1. AgAu₃Sn intermetallic [#63]: r2SCAN meta-GGA Ag-site Vzz -1.41 ×10²¹ V/m², EFG asymmetry parameter η at the Ag site 0.74, Sn-site Vzz -7.31 ×10²¹ V/m², EFG asymmetry parameter η at the Sn site 0.06
2. Cs₂RbNpCl₆ (cesium rubidium neptunium chloride) [#14]: r2SCAN+rVV10 saturation magnetic polarisation Js 0.13 T
3. RbTlCdO₂ (rubidium thallium cadmium oxide) [#12]: r2SCAN+rVV10 distance between the nearest cadmium and oxygen atoms 2.14 angstrom, distance between the nearest thallium and oxygen atoms 2.37 angstrom, distance between the nearest rubidium and oxygen atoms 2.68 angstrom
4. ordered Mg₀.₇₅Cd₀.₂₅O [#31]: r2SCAN meta-GGA electron DOS effective mass 0.34 m₀, electron effective density of states (Nc) at 300 K 5e+18 per cm³, energy separation to the next conduction band 3.08 eV, hole effective mass 2.7 m₀, density-of-states mass md* for holes 7.5 m₀, NV (300 K) 5.1e+20 per cm³
5. Pd₇BiSb₂ (palladium bismuth antimonide) [#139]: r2SCAN meta-GGA antimony 5s occupation number per atom 1.5, DOS-weighted average of E − EF over occupied Sb 5s states -10.49 eV, antimony 5p occupation number per atom 3.3, DOS-weighted average of E − EF over occupied Sb 5p states -4.34 eV
6. Na₂Ni(SO₄)₂·4H₂O [#14]: r2SCAN+U electron DOS effective mass 24 m₀, electron effective density of states (Nc) at 300 K 3e+21 per cm³, energy separation to the next conduction band of the same spin 0.00 eV, energy separation to the opposite-spin conduction band minimum 0.94 eV, hole effective mass 15 m₀, density-of-states mass md* for holes 9.3 m₀
7. C22H20Mn2N4O12P2 [P-1]: r2SCAN+rVV10 distance between the nearest hydrogen and oxygen atoms 0.99 angstrom, distance between the nearest hydrogen and carbon atoms 1.08 angstrom, distance between the nearest carbon and oxygen atoms 1.24 angstrom, distance between the nearest nitrogen and carbon atoms 1.34 angstrom, distance between the nearest phosphorus and oxygen atoms 1.50 angstrom, distance between the nearest manganese and oxygen atoms 2.07 angstrom
8. CuCd₂Cl₆ (copper cadmium chloride) [#12]: HSE06 hybrid DFT calculated smallest valence-to-conduction band separation at the same k-point 2.39 eV